Task: estimate the r2SCAN meta-GGA result for triclinic NbV2Mo6 [P-1].
Answer: DOS at the Fermi level 0.54 per eV per atom

Q: What does r2SCAN meta-GGA give for hexagonal La6NiAl2 [P-62m]?
A: The DOS at the Fermi level is 0.89 per eV per atom.

Q: What does r2SCAN meta-GGA give for orthorhombic Y2GaAlGe [Pmmn]?
A: The DOS at the Fermi level is 0.34 per eV per atom.

Q: What does r²SCAN+rVV10 give for orthorhombic InSb2Te4 [Cmcm]?
A: The DOS at the Fermi level is 0.38 per eV per atom.

Q: What does r2SCAN meta-GGA give for Ca2PtGa7 [P-4m2]?
A: The DOS at the Fermi level is 0.29 per eV per atom.

Q: What does r2SCAN meta-GGA give for Mg2Hf4Zr [Cmmm]?
A: The DOS at the Fermi level is 0.81 per eV per atom.

Task: estimate the r2SCAN meta-GGA result for tetragonal Ta2Mo [I4/mmm].
Answer: DOS at the Fermi level 0.92 per eV per atom

Q: What does r2SCAN meta-GGA give for orthorhombic Mn3Co4Ge6 [Cmm2]?
A: The DOS at the Fermi level is 0.28 per eV per atom.

Q: What does r2SCAN meta-GGA give for cubic ScMgRhGa [F-43m]?
A: The DOS at the Fermi level is 0.48 per eV per atom.

Task: estimate the r2SCAN meta-GGA result for Y3CuGa3Ge2 [P-62m].
Answer: DOS at the Fermi level 0.35 per eV per atom

Task: estimate the r2SCAN meta-GGA result for TaV2Pd8 [C2/m].
Answer: DOS at the Fermi level 0.74 per eV per atom

Task: estimate the r2SCAN meta-GGA result for Ca3Ni8In4 [P63mc].
Answer: DOS at the Fermi level 0.66 per eV per atom